Simulation summary

Si2GeN4 [P21/m, no. 11]; revPBE+D3(BJ); mixing energy relative to Si3N4 and Ge3N4 in the P63/m structure 8.934 meV atom⁻¹